Calculated properties

Crystal	Space group	System	experimental value	Functional	Result
Mg7ZnGa16Te16Se16	C2	-	-	HSEsol	volume 27.9 Å³ per atom
La3Pt2Cu	Cmcm	-	-	r2SCAN+rVV10	volume 24.9 Å³ per atom
TcNb<sub>2</sub>Zr	Immm, no. 71	-	-	r²SCAN	bulk modulus 177 GPa
BaSe2S	P-421m	-	-	HSE	theoretical least direct gap 2.02 eV; theoretical band gap with spin-orbit coupling 1.86 eV
InBi<sub>3</sub>S<sub>6</sub>	R3m, no. 160	-	-	HSE06 with spin-orbit coupling	excess of the least direct gap over the band gap by HSE06 with spin-orbit coupling 0.00 eV; narrowing of HSE06's band gap by spin-orbit coupling 0.64 eV
diamond-cubic Ge	Fd-3m, no. 227	-	-	HSE	theoretical band gap 0.80 eV
Yb<sub>5</sub>Si<sub>3</sub>	I4/mcm, no. 140	(102) surface plane	-	r²SCAN	work function 3.22 eV
Cu<sub>4</sub>Pr<sub>3</sub>Si<sub>4</sub>	Immm, no. 71	-	-	r²SCAN	volume 18.4 Å³ per atom
In<sub>2</sub>ScTe<sub>4</sub>	R-3m, no. 166	-	-	r2SCAN+rVV10	density 5.49 g/cm³; energy above competing phases 79 meV/atom; cohesive energy 3.50 eV/atom; states at Fermi level 0.49 per eV per atom
ZnFe<sub>3</sub>	Fm-3m, no. 225	-	-	r²SCAN	shear modulus 53 GPa; Young's modulus 143 GPa
Nb<sub>3</sub>K<sub>2</sub>Se<sub>6</sub>	Amm2, no. 38	-	-	r2SCAN+rVV10	shear modulus 31 GPa; Young's modulus 78 GPa
NiOsO4	Cmmm	-	-	r²SCAN	magnetic moment 0.16 μB per atom
Bi<sub>2</sub>AgAc	P4/nmm, no. 129	-	-	r2SCAN+rVV10	shear modulus 25 GPa; Young's modulus 65 GPa
rock-salt BaO	-	-	BaO (phase not stated): electron mass = 0.86 m_e (500 to 700 K, polaron, Hall mobility)	a calculation of effective masses (r2SCAN on HSE06's structure, without spin-orbit coupling)	density-of-states mass of the electrons 1.18 mₑ; density-of-states mass of the holes 3.76 mₑ; mean hole mass 1.03 mₑ; electrons' least distance to the next band, among the states near their edge 4.16 eV; electron mass in the lightest direction 0.51 mₑ; electron mass in the heaviest direction 0.51 mₑ
Ni<sub>3</sub>Mg<sub>2</sub>Si Laves phase	-	(20-25) surface plane, NSP calculation	-	r²SCAN	work function 3.94 eV
LiRhO2	Fd-3m	(100) surface	-	r2SCAN+rVV10	semilocal ionisation energy 4.42 eV; semilocal electron affinity 2.57 eV